Simulation summary

a vacuum-separated Hf0.5Zr0.5O2 (101) slab containing 6 cation planes and constructed from the tetragonal structure (space group P42/nmc) (hkl w.r.t. the 3.6 × 3.6 × 5.2 Å cell, planes alternately Hf and Zr, clean surfaces, 2 Nd_Hf and 1 V_O in a 45 Å² lateral cell, dopants at the film centre) was studied in r2SCAN on r2SCAN+rVV10 geometries (remark: not checked against measurements; includes the doped film's leaving its phase), where its solution energy of Nd taking up hexagonal Nd2O3 and giving off monoclinic HfO2 equals -0.569 eV per Nd and its size of the change in the vacuum-level discontinuity caused by doping equals 0.42 eV.